hexagonal boron nitride, complex formed by an O dopant on a N site and an Al dopant on a B site, at the measured lattice, charge 0, spin 1/2, about Cs symmetry, nucleus: B with 3 N at 1.47 to 1.51 Å, with the most spin by DD-PBE0 on HSE06 geometries → a_iso(¹¹B) 24.5 MHz, dipolar hyperfine coupling T of ¹¹B (A∥ = a_iso + 2T) 17.8 MHz, e²qQ/h for ¹¹B 1.74 MHz, spin density integrated over the atom's Voronoi cell 0.289 electrons